r2SCAN+rVV10 gives the W/o-Hf0.5Zr0.5O2/W stack in short circuit ((001)-oriented Pca2_1 film, (110)-oriented metal) (8-cation-plane ordered-alloy film, bcc W electrodes strained to the film's in-plane lattice, abrupt monodomain model, P referenced to cubic fluorite, P pointing up (bottom to top), one H interstitial between cation planes 1 and 2 counted from the bottom, 1 per 79 Å², charge-neutral supercell, layers numbered from the interface P points away from) (remark: not checked against measurements) a Fermi-level density of states of cation layer 1 of 0.12 per eV per cation, a Fermi-level density of states of cation layer 2 of 0.0070 per eV per cation, a Fermi-level density of states of cation layer 3 of 0.00035 per eV per cation, a Fermi-level density of states of cation layer 4 of 2.7e-05 per eV per cation, a Fermi-level density of states of cation layer 5 of 5.2e-05 per eV per cation and a Fermi-level density of states of cation layer 6 of 0.00061 per eV per cation. r2SCAN+rVV10 gives a ferroelectric Pca2_1 Hf0.5Zr0.5O2(001) film sandwiched between Ti-terminated TiN(111) electrodes under short-circuit conditions (8 cation planes thick, ordered alloy, rock-salt TiN strained to fit the film, single domain, polarization counted from cubic fluorite, with Ga in place of all the outermost cations and 1/2 O removed for each outermost cation at its top interface, polarized toward the top interface, planes counted from the interface that the polarization points away from) (remark: not checked against measurements; an interface reacted) a Fermi-level density of states of cation layer 1 of 0.22 per eV per cation, a Fermi-level density of states of cation layer 2 of 0.0099 per eV per cation, a Fermi-level density of states of cation layer 3 of 0.0011 per eV per cation, a Fermi-level density of states of cation layer 4 of 9.3e-05 per eV per cation, a Fermi-level density of states of cation layer 5 of 0.00011 per eV per cation and a Fermi-level density of states of cation layer 6 of 0.0013 per eV per cation. r2SCAN+rVV10 gives a ferroelectric Pca2_1 ZrO2(001) film sandwiched between N-terminated ZrN(111) electrodes under short-circuit conditions (8 cation planes thick, rock-salt ZrN strained to fit the film, single domain, polarization counted from cubic fluorite, planes counted from the interface that the polarization points away from) (remark: not checked against measurements; the electrode is strained by up to 6.2%; an electrode reconstructed; an interface reacted) a Fermi-level density of states of cation layer 1 of 0.00023 per eV per cation, a Fermi-level density of states of cation layer 2 of 1.5e-05 per eV per cation, a Fermi-level density of states of cation layer 3 of 1.2e-06 per eV per cation, a Fermi-level density of states of cation layer 4 of 2.7e-07 per eV per cation, a Fermi-level density of states of cation layer 5 of 2.9e-06 per eV per cation and a Fermi-level density of states of cation layer 6 of 3.4e-05 per eV per cation. r2SCAN+rVV10 gives a wurtzite Al0.67Sc0.33N(0001) film sandwiched between two Mo(110) electrodes under short-circuit boundary conditions (8 cation planes thick, ordered alloy with zigzag chains of the rarer cation, bcc Mo strained to fit the film, abrupt single-domain model, with 1/3 N removed and 1/3 O added for each outermost cation at its top interface, polarized away from the top interface, planes counted from the interface that the polarization points away from) (remark: not checked against measurements) a Fermi-level density of states of cation layer 1 of 0.053 per eV per cation, a Fermi-level density of states of cation layer 2 of 0.0040 per eV per cation, a Fermi-level density of states of cation layer 3 of 0.00059 per eV per cation, a Fermi-level density of states of cation layer 4 of 0.00011 per eV per cation, a Fermi-level density of states of cation layer 5 of 0.00025 per eV per cation and a Fermi-level density of states of cation layer 6 of 0.0013 per eV per cation.